DFT results

We ran r²SCAN + one-dimensional multiphonon theory with HSE06 coupling on Ga on the Zr site (Ga_Zr) in m-ZrO2 (overall spin moment 2 μB when the defect charge is +1, 1 μB when it is 0, metastable arrangement when it is 0) (remark: the same atoms are lower as another defect; the host also self-traps holes; from an extrapolated curve; such values missed their lab check badly, and real capture can be far faster) and found that its direct multiphonon capture cross-section at 300 K (hole capture at charge 0) is 1.2e-17 cm².

We ran HISS + one-dimensional multiphonon theory with HSE06 coupling on Sc on the Hf site (Sc_Hf) in ZrHfO4 (#7) (total magnetic moment 1 μB for q = 0 and 0 μB for q = -1) (remark: the same atoms are lower as another defect; the host also self-traps holes; near or past the s-wave limit, so it only shows fast capture; such values missed their lab check badly, and real capture can be far faster) and found that its direct multiphonon capture cross-section at 300 K (hole capture at charge -1) is 4.6e-13 cm².

We ran r²SCAN + one-dimensional multiphonon theory with HSE06 coupling on Zn on Al's site in α-Al2O3 (R-3c) (net spin 1 μB at charge 0 and 0 μB at charge -1) (remark: from an extrapolated curve; near or past the s-wave limit, so it only shows fast capture; such values missed their lab check badly, and real capture can be far faster) and found that its direct multiphonon capture cross-section at 300 K (hole capture at charge -1) is 3e-13 cm².

We ran DD-r²SCAN + one-dimensional multiphonon theory with HSE06 coupling on a F–H defect pair (F_O–H_i) in alpha-quartz SiO2 (#154) (total magnetic moment 1 μB for q = +1 and 0 μB for q = 0) (remark: one charge is never the lowest (negative U); one vibration describes it poorly; from an extrapolated curve; other routes probably dominate; such values missed their lab check badly, and real capture can be far faster) and found that its direct multiphonon capture cross-section at 300 K (hole capture at charge 0) is 3.1e-16 cm².

When Zr on Ga's site next to a vacancy of Ga in β-Ga2O3 (C2/m) (on the Ga site with 4 O neighbours at a mean 1.84 Å and the Ga site with 4 O neighbours at a mean 1.84 Å, net spin 2 μB at charge 0 and 1 μB at charge -1) is calculated with HISS + one-dimensional multiphonon theory with HSE06 coupling (remark: it has rearranged away from the named sites; one charge is never the lowest (negative U); the host also self-traps holes; from an extrapolated curve; other routes probably dominate; such values missed their lab check badly, and real capture can be far faster), the direct multiphonon capture cross-section at 300 K (hole capture at charge -1) is 1.4e-16 cm².

We ran HSE06 + one-dimensional multiphonon theory on Mn on the Sn site (Mn_Sn) in tetragonal rutile SnO2 (total magnetic moment 3 μB for q = 0 and 4 μB for q = -1) (remark: the carrier changes its orbital on the way; such values missed their lab check badly, and real capture can be far faster) and found that its direct multiphonon capture cross-section at 300 K (electron capture at charge 0) is 1.2e-16 cm², its direct multiphonon capture cross-section at 150 K (electron capture at charge 0) is 7.9e-17 cm², its direct multiphonon capture cross-section at 450 K (electron capture at charge 0) is 1.7e-16 cm², its direct multiphonon capture coefficient at 300 K (electron capture at charge 0) is 2.9e-09 cm³/s and its activation energy of the capture cross-section near 300 K (electron capture at charge 0) is 0.02 eV.

When a Bi–Si defect pair (Bi_Si–Si_i) in Si (total magnetic moment 1 μB for q = 0 and 0 μB for q = -1) is calculated with HSE06 + one-dimensional multiphonon theory (remark: it has rearranged away from the named sites; other routes probably dominate; such values missed their lab check badly, and real capture can be far faster), the direct multiphonon capture cross-section at 300 K (electron capture at charge 0) is 1.3e-17 cm², the direct multiphonon capture cross-section at 150 K (electron capture at charge 0) is 1.7e-18 cm², the direct multiphonon capture cross-section at 450 K (electron capture at charge 0) is 4.9e-17 cm², the direct multiphonon capture coefficient at 300 K (electron capture at charge 0) is 2.6e-10 cm³/s and the activation energy of the capture cross-section near 300 K (electron capture at charge 0) is 0.08 eV.

We ran DD-r²SCAN + one-dimensional multiphonon theory with HSE06 coupling on Sn on Ga's site next to a vacancy of Zn in InGaZnO4 (P2/m) (with its cations ordered, net spin 1 μB at charge 0 and 0 μB at charge -1) (remark: one charge is never the lowest (negative U); such values missed their lab check badly, and real capture can be far faster) and found that its direct multiphonon capture cross-section at 300 K (electron capture at charge 0) is 4.5e-19 cm².

When C on the Al site (C_Al) in AlN (overall spin moment 1 μB when the defect charge is -2, 0 μB when it is -3, metastable arrangement when it is -2) is calculated with HISS + one-dimensional multiphonon theory with HSE06 coupling (remark: one charge is never the lowest (negative U); such values missed their lab check badly, and real capture can be far faster), the direct multiphonon capture cross-section at 300 K (electron capture at charge -2) is 8.3e-21 cm².

We ran r²SCAN + one-dimensional multiphonon theory with HSE06 coupling on P on N's site next to a vacancy of N in wurtzite GaN (P63mc) (net spin 1 μB at charge +2 and 0 μB at charge +1) (remark: one charge is never the lowest (negative U); one charge would lose its carrier to a band; such values missed their lab check badly, and real capture can be far faster) and found that its direct multiphonon capture cross-section at 300 K (hole capture at charge +1) is 2.2e-21 cm².

When Y on Ti's site in rutile TiO2 (P42/mnm) (net spin 1 μB at charge 0 and 0 μB at charge -1) is calculated with HSE06 + one-dimensional multiphonon theory (remark: depends on the cell's size; the host also self-traps holes; from an extrapolated curve; other routes probably dominate; such values missed their lab check badly, and real capture can be far faster), the direct multiphonon capture cross-section at 300 K (hole capture at charge -1) is 2.6e-16 cm², the direct multiphonon capture cross-section at 150 K (hole capture at charge -1) is 1.1e-17 cm², the direct multiphonon capture cross-section at 450 K (hole capture at charge -1) is 1.1e-15 cm², the direct multiphonon capture coefficient at 300 K (hole capture at charge -1) is 1.8e-09 cm³/s and the activation energy of the capture cross-section near 300 K (hole capture at charge -1) is 0.11 eV.

When Pd on Ga's site in zinc-blende GaAs (F-43m) (net spin 2 μB at charge -1 and 1 μB at charge -2) is calculated with HISS + one-dimensional multiphonon theory with HSE06 coupling (remark: the spin is unsure; from an extrapolated curve; such values missed their lab check badly, and real capture can be far faster), the direct multiphonon capture cross-section at 300 K (electron capture at charge -1) is 2.2e-19 cm².